Computed values

According to PBEsol barriers and modes in the five-frequency model, Sb in the Cu matrix at +0.4 GPa and a temperature of 345 °C (remark: positive pressure is hydrostatic tension) has a log10 of the solute diffusion coefficient in cm²/s of -15.86.